DFT results

compound, space group, system, theory, lattice parameter along the a axis [Å], average bond length at the dopant site (12 nearest neighbors) [Å], relative change in volume per atom [%]
fcc iridium, Fm-3m, "silver substitutional (Ag_Ir), 1.85% Ag substitution", r2SCAN, 3.848, 2.760, 0.285